Formula  Space group  Theory  Result
Ge2N3H  Cmc21, no. 36  G0W0 with spin-orbit coupling  calculated band gap 5.04 eV
AlSiCN  Pmn21, no. 31  G0W0 from r2SCAN  onset of fast impact ionization (II) by conduction electrons in one-shot GW 9.03 eV; calculated G0W0 quasiparticle gap used in the ionisation rate calculation 4.53 eV; onset of fast hole impact ionization (II) in one-shot GW 7.6 eV; one-shot GW lifetime of electrons 15 eV above the bottom of the conduction band 1.10 fs